Computed values

Within DFT-r2SCAN, an interstitial ruthenium atom (Ru<sub>i</sub>) in 4H-silicon carbide (P6<sub>3</sub>mc) (total magnetization (μB): 1 for q = +1, 0 for q = 0, metastable minimum for q = 0) (remark: one charge is never the lowest (negative U); a lower electronic state was found; such energies were too low in their lab check) is found to have an optical ionization energy (vertical) for electron detrapping from charge 0 of 1.21 eV, an E<sub>em</sub>^vert (h⁺ capture, initial q = 0) of 1.40 eV and a vertical photoionisation energy for hole release from charge state +1 of 2.60 eV.
Within DFT-r2SCAN, Cu on Ti's site in rutile TiO2 (P42/mnm) (net spin 2 μB at charge -1 and 1 μB at charge -2) (remark: depends on the cell's size; the host also self-traps holes; such energies were too low in their lab check) is found to have a vertical photoionisation energy for hole release from charge state -1 of 1.29 eV.